Simulation summary

Cs2K2Mg4Sb3As (I4mm) was studied in HSE, where its bulk modulus B_0 equals 18 GPa. Within optB88-vdW, a neutral Al interstitial in CaAl2S2Se2 (Cccm) (56-atom cell) is found to have a calculated max. energy gap near E_F of 1.962 eV and a calculated HOMO-LUMO gap of 0.630 eV. Within HSE, TiSb4 (Cmmm) is found to have a volume of 26.3 Å³ per atom. Within SevenNet-0 (machine-learned potential), In3AlGaP5 (C2221) is found to have an E_form of -0.33 eV per atom. Within v2-sregTM, NbW4Mo (Amm2) is found to have a calculated VBM–CBM gap of 0.00 eV. The (10-11) surface of Cr8Ru5 (R-3m) (3.9 Å thick film) was studied in HSE (remark: doubtful: it includes the strain energy of another functional's geometry), where its γ_surf equals 3.07 J/m². The (100) surface of Ca3HfZr2N6 (C2/m) (21.1 Å film) was studied in r²SCAN, where its conduction band minimum below the vacuum level equals 2.56 eV. A thin (100)-oriented layer of ordered Mg0.25Zn0.75O (approx. thickness 11 Å, Cu instead of the outermost Zn) was studied in HSE, where its net spin moment equals 0.15 μB per atom. Within r2SCAN+D3(BJ), the (10-11) surface of Ca4Ag2Ga (R-3m) (8.8 Å thick film) is found to have a calculated VBM–CBM gap of 0.00 eV. Within HSE06+D3(BJ), black P (remark: doubtful) is found to have a calculated VBM–CBM gap of 0.40 eV. When it is measured, the band gap is 0.34 eV (black phosphorus, orthorhombic, direct, approximate). Within PET-OMAD-S (machine-learned potential), aluminum incorporated on the gallium sublattice in GaSiTe4 (I-4) (substitution level 1/8) (remark: doubtful: the cell isn't fully relaxed) is found to have a substitution energy of -0.22 eV. Within HSE, the (100) surface of HfTiCu3 (P4/nmm) (9.5 Å thick film) is found to have a N(E) within ~0.2 eV of E_F of 0.411 states/eV per atom. A neutral strontium antisite on the lanthanum site in SrLaPSe (R3m) (28-site supercell, all Δμ = 0 relative to the elemental phases) was studied in WC (remark: doubtful: it includes the strain energy of another functional's geometry), where its E_f equals 1.40 eV. Neutral interstitial oxygen in Y5Ag2In (I4/mcm) (32-site supercell, all Δμ = 0 relative to the elemental phases) was studied in MACE-MPA-0 (machine-learned potential), where its E_f equals -6.55 eV. Within HSE03, aluminum incorporated on the niobium sublattice in cubic NbC (substitution level 1/27) is found to have a N(E) within ~0.4 eV of E_F of 0.303 states/eV per atom. Within LDA, the (10-10) surface of Y3PdIn2Al3 (P-62m) (6.2 Å thick film) (remark: doubtful: it includes the strain energy of another functional's geometry) is found to have a γ_surf of 1.50 J/m².